* CsCl-type RuHf: DFT-PBEsol D(E) averaged from about 0.2 eV below to about 0.2 eV above EF 0.228 states/eV per atom, Fermi velocity averaged over the Fermi surface 7.347 10⁵ m/s, G_Hill 105.0 GPa, VRH-averaged elastic modulus E 271.3 GPa, C11 406.5 GPa, C12 121.7 GPa
* NiCoHfSi₂ in I-4m2, tetragonal, uniaxially strained by +1% along [110], zero transverse strain: DFT-PBEsol ⟨dNN⟩ 2.361 Å, smallest first-neighbour distance of hafnium 2.851 Å, longest Hf bond length in the first coordination shell 3.038 Å
* HgCuAgI₄ in P222, orthorhombic, biaxially strained by +1.6% in the (100) plane: DFT-PBE longest Cu bond length in the first coordination shell 2.637 Å, strain perpendicular to the (100) plane -1.913 %
* Ru₁₁Mo in R32, rhombohedral, uniaxial strain ε = -0.5% along [1-100]: DFT-PBE cell parameter along the c axis 25.88 Å, theoretical density 12.05 g cm⁻³, ⟨dNN⟩ 2.652 Å, smallest first-neighbour distance of ruthenium 2.643 Å, longest Ru bond length in the first coordination shell 2.734 Å, average lateral strain 0.118 %
* SnSi₃CGe₃ in Cm, monoclinic: LAK (remark: doubtful: it includes the strain energy of another functional's geometry) formation energy per atom 0.25 eV atom⁻¹
* Al₃Co in P4/mmm, tetragonal, biaxially strained by +0.8% in the (001) plane: DFT-PBEsol (remark: without LO-TO splitting) highest optical phonon frequency at Γ 315 cm-1
* InGaO₃ in R32, rhombohedral, uniaxial strain ε = -1.5% along [0001]: DFT-PBEsol total energy per atom referenced to zero strain 1.688 meV/atom, σ_uniaxial (tensile > 0) -2.951 GPa
* AuBe5-type ZrNi5 in F-43m, -1.2% biaxial strain in the (111) plane: DFT-PBE atomic volume 12.4 A^3/atom
* W₂SSeTe₂ in P3m1, trigonal: PET-OMAD-S (machine-learned potential) (remark: doubtful: it includes the strain energy of another functional's geometry) formation energy per atom -0.34 eV atom⁻¹
* Al₂MgSiO₆ in P-3m1, trigonal: PBE+D3(BJ) calculated minimum direct energy gap 1.463 eV
* SnSr₂S₄ in Ama2, orthorhombic, uniaxial strain ε = +1% along [100]: DFT-r2SCAN total energy per atom referenced to zero strain 0.305 meV/atom, σ_uniaxial (tensile > 0) 0.381 GPa
* WSeTe, sheet: PW91 (remark: doubtful) valence band maximum below the vacuum level 5.24 eV